{"formula": "Sc2TiGeN2", "sg": "P63/mmc", "xc": "r2SCAN", "enthalpy of formation [eV atom⁻¹]": -1.61}
{"formula": "B19 Mg0.5Cd0.5", "observed": "formation enthalpy = -16.7 kJ/mol for MgCd (298 K)", "xc": "r2SCAN+rVV10", "enthalpy of formation [eV atom⁻¹]": -0.11}
{"formula": "SrTiGeO5", "sg": "P21/c", "xc": "r2SCAN", "enthalpy of formation [eV atom⁻¹]": -2.86}
{"formula": "LiZn2GaS4", "sg": "I-42m", "xc": "r2SCAN", "enthalpy of formation [eV atom⁻¹]": -1.09}
{"formula": "La2Ni5Cu12", "sg": "R-3m", "xc": "r2SCAN", "enthalpy of formation [eV atom⁻¹]": -0.11}
{"formula": "TiWZn", "sg": "P4/nmm", "xc": "r2SCAN", "enthalpy of formation [eV atom⁻¹]": -0.06}
{"formula": "3R-AgScO2", "xc": "r2SCAN", "enthalpy of formation [eV atom⁻¹]": -2.50}
{"formula": "ZnIn2Te4", "sg": "I-4", "xc": "r2SCAN", "enthalpy of formation [eV atom⁻¹]": -0.51}
{"formula": "BaCdAsH", "sg": "P4/nmm", "xc": "r2SCAN+rVV10", "enthalpy of formation [eV atom⁻¹]": -0.78}
{"formula": "YHfSn", "sg": "I4/mmm", "xc": "r2SCAN", "enthalpy of formation [eV atom⁻¹]": -0.60}
{"formula": "BaSrMgTeO6", "sg": "P4/nmm", "xc": "HSE06", "enthalpy of formation [eV atom⁻¹]": -2.34}
{"formula": "Ca2ZnGa3", "sg": "Cm", "xc": "r2SCAN", "enthalpy of formation [eV atom⁻¹]": -0.55}
{"formula": "TmN", "sg": "Fm-3m", "observed": "formation enthalpy = -334 kJ/mol (rock salt)", "xc": "r2SCAN", "enthalpy of formation [eV atom⁻¹]": -2.13}
{"formula": "Mg2GaSbO6", "sg": "R3", "xc": "r2SCAN", "enthalpy of formation [eV atom⁻¹]": -2.29}
{"formula": "Ca2NiSi", "sg": "R3m", "xc": "r2SCAN", "enthalpy of formation [eV atom⁻¹]": -0.46}
{"formula": "LiFeF3", "sg": "Cmc21", "xc": "r2SCAN+U", "enthalpy of formation [eV atom⁻¹]": -2.77}
{"formula": "Zr2TaSi2", "sg": "P4/mbm", "xc": "r2SCAN", "enthalpy of formation [eV atom⁻¹]": -0.88}
{"formula": "CaMg4Au2", "sg": "P42/mnm", "xc": "r2SCAN", "enthalpy of formation [eV atom⁻¹]": -0.52}
{"formula": "ZnInAlS4", "sg": "I-4", "xc": "r2SCAN+rVV10", "enthalpy of formation [eV atom⁻¹]": -1.01}
{"formula": "Cr2GaC", "sg": "P63/mmc", "xc": "r2SCAN", "enthalpy of formation [eV atom⁻¹]": -0.10}
{"formula": "Hf3Rh", "sg": "Cmcm", "xc": "r2SCAN", "enthalpy of formation [eV atom⁻¹]": -0.44}
{"formula": "Dy6TlSi2", "sg": "P-62m", "xc": "r2SCAN", "enthalpy of formation [eV atom⁻¹]": -0.53}
{"formula": "KGe3As3", "sg": "Pnma", "xc": "r2SCAN+rVV10", "enthalpy of formation [eV atom⁻¹]": -0.25}
{"formula": "BaMg5As4", "sg": "P-3m1", "xc": "r2SCAN+rVV10", "enthalpy of formation [eV atom⁻¹]": -0.95}
{"formula": "Sc4Zn3Ga", "sg": "Im-3m", "xc": "r2SCAN", "enthalpy of formation [eV atom⁻¹]": -0.49}
{"formula": "Sc3GaO6", "sg": "Ia-3", "xc": "HSE06", "enthalpy of formation [eV atom⁻¹]": -3.25}
{"formula": "Mg2Al2Te5", "sg": "P-3m1", "xc": "r2SCAN+rVV10", "enthalpy of formation [eV atom⁻¹]": -0.73}
{"formula": "ordered Mg0.5Zn0.5O", "sg": "I-42d", "xc": "r2SCAN", "enthalpy of formation [eV atom⁻¹]": -2.24}
{"formula": "PrZnGa3", "sg": "I4mm", "xc": "r2SCAN", "enthalpy of formation [eV atom⁻¹]": -0.54}
{"formula": "Ac2PbGe2", "sg": "Cmmm", "case": "without spin polarization", "xc": "r2SCAN+rVV10", "enthalpy of formation [eV atom⁻¹]": -0.78}
{"formula": "SmNiTl", "sg": "P-62m", "xc": "PBEsol", "enthalpy of formation [eV atom⁻¹]": -0.38}
{"formula": "Sr2Ga2S5", "sg": "Pbca", "xc": "r2SCAN", "enthalpy of formation [eV atom⁻¹]": -1.61}